WC gives NaAuTe2 in C2/m (+1% biaxial strain in the (001) plane) a density of states within about 0.2 eV of the Fermi level of 0.233 states/eV per atom, a mean Fermi velocity of 7.277 10⁵ m/s, an energy relative to the unstrained cell of 0.818 meV/atom and a mean in-plane stress, positive in tension of 0.400 GPa.

DFT-r2SCAN gives Pd3 Y2 Zn1 in P4/mmm, No. 123 (remark: doubtful: the k-mesh, or the interpolation on it, may be too coarse) a density of states within about 0.2 eV of the Fermi level of 0.456 states/eV per atom.

DFT-r2SCAN predicts that Ge4 Mo1 W1 in Cmmm, No. 65 (at a pressure of 8 GPa) has a density of states within about 0.2 eV of the Fermi level of 0.158 states/eV per atom.

HSEsol gives Al1 Au1 La1 in C2/m, No. 12 a density of states within about 0.2 eV of the Fermi level of 0.460 states/eV per atom, a shear modulus (Hill average) of 23.09 GPa, a Young's modulus (Hill average) of 61.76 GPa, a Poisson's ratio (Hill average) of 0.338, a longitudinal speed of sound in a polycrystal of 3.394 km/s and a transverse speed of sound in a polycrystal of 1.681 km/s.